DFT results

According to r²SCAN, carbon impurity at the CSL Σ3 (111)[1-10] symmetric tilt boundary in face-centred cubic copper (lowest-energy interstitial site, one solute atom per 0.66 nm²) (remark: this method missed its lab check) has a segregation energy relative to an interstitial site in bulk Cu (negative = favorable segregation) of -0.04 eV.